MgAl10O16 (R3m)
functional: DFT-r2SCAN
effective mass of holes in the a–b plane: 4.7 mₑ
effective hole mass along the crystallographic c axis: 8.4 mₑ

C19H17NS2 (P-1)
functional: r²SCAN+rVV10
effective mass of holes at 17° to the ac-plane normal: 3.5 mₑ
m*h (∥ [10−1]): 25 mₑ
hole effective mass mh* at 20° to the [101] axis: 30 mₑ